Simulation summary

## coincidence interface of Rh(111) with N-terminated wurtzite AlN(000-1), 4:3 lattice match, 30° rotation, strains of -0.1% and -0.1% in AlN
RPBE results
remark: the same calculation in r2SCAN missed its lab check; an idealized interface
work of adhesion: 2.46 J/m²

## SbI3 adsorbed on the clean Cu(111) surface, coverage 1.14 per nm², reacted: split into Sb (on Cu) and 3 × I (on Cu), 3 I-Sb bonds opened
vdW-DF2 results
remark: the same calculation in r2SCAN+rVV10 missed its lab check
reactive adsorption energy from the gas (negative if exothermic): -2.79 eV

## electron-induced dipolar dissociation of gaseous TaF3(NH2) into F⁻ and TaF2(NH2)⁺
r²SCAN-D4//ωB97X-D3(BJ) results
remark: not checked against measurements
thermochemical threshold energy at 0 K: 9.63 eV

## gaseous Zr(OEt)2⁻, doublet, anion of: diethoxozirconium
ωB97X-D3(BJ) results
Hirshfeld charge on the Zr atom: -0.19 e
Hirshfeld charge on each ethoxo ligand: -0.40 e
Hirshfeld spin population on the Zr atom: 1.00
Hirshfeld spin population on each ethoxo ligand: 0